Calculated properties

* the reaction SiH4* → SiH3* + H* on Mo(110) precovered with 2.3 acac per nm², 1.75 nm² cell, acac: acetylacetonate: harmonic transition-state theory on rev-vdW-DF2 (remark: this method missed its lab check on clean surfaces' barriers; the layer has a lower arrangement that the search missed; no saddle, as the path falls straight to the products) log10(k_rev/s⁻¹) at 300 °C, per site at unit coverages 9.8, decadic logarithm of the reactive sticking coefficient at 300 °C in the absence of blocking by the layer 0.0